{"formula": "product-side complex in the gas-phase protolytic ligand exchange Rh(NH₂)F₅ + NH₃ → Rh(NH₂)₂F₄ + HF", "case": "spin multiplicity 2", "xc": "ωB97X-D3(BJ)", "remark": "spin-contaminated", "d(Rh–F) for the bond broken by the reaction [Å]": 3.55, "Rh-F Mayer bond order (bond broken by the reaction)": 0.00, "d(H–N) for the bond broken by the reaction [Å]": 2.68, "H-N Mayer bond order (bond broken by the reaction)": 0.00, "r(Rh–N) for the bond made in the reaction [Å]": 1.98, "Mayer bond order of the new Rh–N bond made by the reaction": 0.70}